Computed values

Q: What does PBEsol give for Ti3Zn2Sn [P4/mmm]?
A: The average DOS within approximately ±0.2 eV of the Fermi level is 0.935 states/eV per atom, the arithmetic mean of the Voigt and Reuss shear moduli is 48.38 GPa, the Hill-averaged Young's modulus is 127.6 GPa, the stiffness matrix element C11 is 169.1 GPa, the stiffness matrix element C12 is 87.00 GPa and the stiffness matrix element C13 is 97.39 GPa.

Task: estimate the PET-OMAD-S (machine-learned potential) result for wurtzite InP [P63mc] (-4.5% biaxial strain in the (10-10) plane).
Answer: strain energy 38.24 meV/atom and mean in-plane stress (negative in compression) -5.465 GPa

Task: estimate the HSE06 result for Mg2CdZnSe4 [Cm] (biaxially strained by +1.6% in the (001) plane).
Answer: calculated smallest direct gap 2.529 eV

Q: What does PET-OMat-S (machine-learned potential) give for InGa3As2Sb2 [R3m] (remark: without LO-TO splitting)?
A: The highest phonon wavenumber at q = 0 (without LO–TO splitting) is 240 1/cm.

Q: What does LDA give for Na2AsF5 [I4mm]?
A: The harmonic mean of the directional hole effective masses is 2.716 m_e.

Q: What does PBEsol give for Hf2ZrN [Cmmm] (+2.4% [010] uniaxial strain)?
A: The frequency of the lowest Γ-point optical mode (negative values denote imaginary frequencies) is 117.2 1/cm.

Task: estimate the WC result for Ti2Fe3P2 [R3m] (remark: doubtful).
Answer: m_e* 1.21 m_e

Task: estimate the r2SCAN result for Ta2WV [P4/mmm].
Answer: phonon resistivity ρ_ph perpendicular to c at T = 300 K 13.80 micro-ohm cm, ρ_ph(300 K) along c 13.88 micro-ohm cm, λ_e-ph 0.756 and mean free path of electrons at 300 K 4.240 nm

Task: estimate the HSE06 result for Na2HfTeO6 [R-3].
Answer: calculated band gap E_g 5.0 eV

Task: estimate the HSE06 result for gadolinium disilicate [C2/m] (5 GPa).
Answer: calculated band gap E_g 6.4 eV

Task: estimate the LDA (VWN) result for L10 PdCd.
Answer: bulk resistivity × MFP, basal plane 14.83 10⁻¹⁶ Ω m² and ρ_0 × λ (∥ c) 8.343 10⁻¹⁶ Ω m²

Task: estimate the r2SCAN+SOC result for Na4PdPtH4 [Cmmm].
Answer: V/N 14 Å3/atom

Q: What does PBEsol give for ZnAsInS4 [Imma] (remark: doubtful)?
A: The harmonic mean of the directional hole effective masses is 0.765 m_e.

Q: What does LAK give for Zr2PtS6 [P-3m1] (+3% [1-100] uniaxial strain)?
A: The calculated band gap E_g is 1.0 eV.

Task: estimate the HISS result for PtCd2 [Cmcm].
Answer: average DOS within approximately ±0.2 eV of the Fermi level 0.265 states/eV per atom

Q: What does rev-vdW-DF2 give for epsilon-Ag3Sn?
A: The calculated band gap E_g is 0.0 eV.
When it is measured, the band gap is 0 eV (a metal, no gap).

Task: estimate the r2SCAN result for MnIrCo4 [F-43m].
Answer: average DOS within approximately ±0.2 eV of the Fermi level 0.683 states/eV per atom and largest on-site spin moment 3.771 μB

Q: What does optB88-vdW give for TaVWRu [P4mm]?
A: The E_f is -0.2 eV/atom.

Q: What does DD-r2SCANH give for orthorhombic yttrium monoaluminate (+1.2% [100] uniaxial strain)?
A: The calculated smallest direct gap is 8.671 eV.

Q: What does WC give for Hf2PdSi2 [Immm]?
A: The average DOS within approximately ±0.2 eV of the Fermi level is 0.544 states/eV per atom.

Q: What does HISS give for Ni4Sn5Ge3 [P-43m] (+2.4% uniaxial strain along [001])?
A: The calculated band gap E_g is 0.0 eV.

Task: estimate the PET-OMat-S (machine-learned potential) result for WZnAl2 [I-4m2].
Answer: stiffness matrix element C44 103.2 GPa, Poisson's ratio from the Hill-averaged bulk and shear moduli 0.209, polycrystalline longitudinal sound velocity 5.756 km/s, transverse elastic wave velocity in the polycrystal 3.493 km/s and elastic-constant Debye temperature T_D 467.3 K

Task: estimate the PET-OMAD-S (machine-learned potential) result for Be3ZnTe4 [P-43m].
Answer: V/N 24 Å3/atom

Q: What does r2SCAN give for MgIr4Zn2Ga [P4/mmm]?
A: The density is 14.91 g cm⁻³, the mean nearest-neighbor separation is 2.607 Å, the unit-cell parameter a is 4.273 Å, the length of lattice vector c is 6.062 Å and the ⟨d_NN⟩ (Ir site, 12-fold coordination) is 2.747 Å.